Simulation summary

## β-Si3N4(0001) with 6.0 OH and 6.0 NH per nm², N atom (in C8H25N4Ti; bonded to H, 2 C and Ti; donating an H bond to O) of reacted Ti(NMe2)4 (turned into C8H25N4Ti (with H from the slab, on O)), coverage 0.67 per nm²
r2SCAN+rVV10 results
remark: the surface is metastable, as it has a lower form; other products may be lower
N–H bond length: 1.02 Å
smallest bond length d(N–C): 1.47 Å
largest bond length d(N–C): 1.48 Å
N–Ti bond length: 2.23 Å
H···O distance of the donated hydrogen bond: 2.30 Å
z coordinate relative to the highest non-hydrogen atom of the slab without adsorbate: 2.1 Å

## one Hf adatom at the triangular-microfaceted B step of the Pd(111) surface
transition-state theory on r2SCAN+rVV10 with PBEsol's prefactor results
remark: this method missed its lab check on barriers; the adatom is metastable, as it's lower once it enters or rearranges the surface; the slab's magnetism may be an artefact; only a scale, as the barrier is under 3 kT
on-terrace surface-diffusion hopping rate per path at 25 °C: 1.2e+11 s⁻¹
on-terrace surface-diffusion hopping rate per path at 100 °C: 2.2e+11 s⁻¹
on-terrace surface-diffusion hopping rate per path at 250 °C: 4.3e+11 s⁻¹
on-terrace surface-diffusion hopping rate per path at 400 °C: 6.2e+11 s⁻¹

## initially bare monoclinic HfO2(-111), after adding 5.3 HF per nm², one impact of a neutral 25 eV Ar atom, impacting along the normal, in-plane distances 1.68 Å from H (0.8 Å below the top) and 1.51 Å from O (1.7 Å below the top), at 0 K, when the force on the projectile peaks
DFT (r2SCAN) results
remark: not checked against measurements; one trajectory, not a mean
relative potential energy (reference: substrate at rest, projectile far from the surface): 19.44 eV

## Ru2Al3 (I4/mmm), Os2Al3-type structure, in tension along [110], other stresses relaxed
DFT-PBEsol results
σ_true at 1% tensile strain: 3.04 GPa
σ_true at 2.5% tensile strain: 7.35 GPa
σ_true at 5% tensile strain: 13.8 GPa
σ_true at 7.5% tensile strain: 19.1 GPa

## decomposition of surface-bound (CH3)2NNH2 to surface-bound CH3N(CH2)NH2 and H on Ir(111) with 7.8 coadsorbed CO per nm², cell cross-section 1.03 nm^2
r2SCAN+rVV10//rev-vdW-DF2 results
remark: the same calculation in rev-vdW-DF2 missed its lab check on clean surfaces' barriers; the layer rearranges into a higher form than its reference, and a lower one may exist
intrinsic activation energy of the surface step, from the adsorbed reactant: 1.09 eV
ΔΔE_TS (covered − clean, each vs. gas phase): 0.94 eV

## InAlP2:Be (P-4m2, 12.5% of Al sites, [Be] = 1.4×10²¹ cm⁻³), chemically ordered alloy, periodic neutral impurities, r2SCAN lattice of the undoped host, spin-orbit coupling neglected
TASK on r2SCAN geometries results
remark: not checked against measurements
VBM shift upon doping, with host-core alignment: 0.146 eV
fraction of spectral weight preserved at the valence band edge: 99 %
Be-projected weight of the valence-band edge: 0.8 %
CBM energy of the doped crystal relative to the pristine CBM, after alignment at the host cores: 0.137 eV
spectral weight P_Km(k) of the conduction band edge state: 100 %
projection of the CBM state onto Be: 1.2 %

## amorphous In-Ga-Zn oxide (In:Ga:Zn = 4:2:3), O atom (bonded to 1 In and 2 Zn; to 2 In and 2 Zn without the defect; 2.80 Å from the defect) at an O vacancy with one H 2.7 Å away (charge -1; as H on metal; the missing O was bonded to 1 In, 1 Ga and 1 Zn; the metals nearest to the vacant site are Zn at 1.8 Å, In at 1.8 Å, In at 2.8 Å, In at 2.9 Å and Ga at 3.1 Å)
LAK on r2SCAN geometries results
remark: such values missed their lab check; a learned potential made the glass; metals trap two of the electrons, and in HSE06 such forms are almost never as stable as charge +1
¹⁷O C_Q: -2.38 MHz

## zinc-blende GaP (F-43m, no. 216), Se_P center, charge +1, atom: Ga with 3 P at 2.34 Å and 1 Se at 2.52 Å, 2.5 Å from the defect
DFT (r2SCAN) results
Ga Bader charge q (ground state): 0.82 e
Ga Bader charge variation ΔQ with respect to the perfect lattice: 0.02 e

## amorphous gallium zinc oxide with an atomic Ga:Zn ratio of 1:1, O atom (bonded to 1 Ga and 2 Zn; 3.23 Å from the defect) at an O vacancy (charge 0; the missing O was bonded to 1 Ga and 2 Zn; nearest metals Ga at 1.5 Å, Zn at 1.6 Å, Zn at 1.8 Å, Zn at 2.9 Å and Zn at 3.8 Å)
HSE06 on r2SCAN geometries results
remark: such values missed their lab check; a learned potential made the glass
¹⁷O C_Q: 4.04 MHz

## wet-chemical oxidation by aqueous H2SO5 of the Si-Si bond of SiH2-Si on a Si(100)-like edge of a 10-atom Si cage cluster passivated with H, 3 additional explicit water molecules, 1 M preassociated etchant, single-step oxidation
ωB97M-V/C-PCM//B3LYP-D4 results
remark: this method missed its lab check; the change with temperature is unreliable; another saddle is lower in this method
log10 of the pseudo-first-order Eyring rate constant per bond in s⁻¹ at 80 °C and 1 mol/L preassociated etchant: -13.1
log10 of the pseudo-first-order Eyring rate constant per bond in s⁻¹ at 130 °C and 1 mol/L preassociated etchant: -11.1

## TaP (I41md, no. 109), decohesion between adjacent (001) planes, NbAs prototype, cleavage through the 1.90 Å interlayer gap, complementary Ta and P terminations
RPBE on rescaled r2SCAN geometries results
remark: not checked against measurements; may be of another magnetic state; the clean faces are a reconstruction, which may need heat to form
Griffith work of fracture after relaxation in a 1×1 in-plane cell (both fracture surfaces together): 3.00 J/m²

## uncovered (111) face of rhodium, band of the C-H stretch of CH3 bonded to N (the lower in wavenumber of 2 such; 2 modes per cell) at the reacting site after the step SiMe3(NMe2) → SiMe3* + NMe2*, supercell cross-section 1.0 nm²
r2SCAN+rVV10 results
remark: not checked against measurements; the product may have lower forms
infrared intensity per cell for polarization perpendicular to the surface: 1.7 km/mol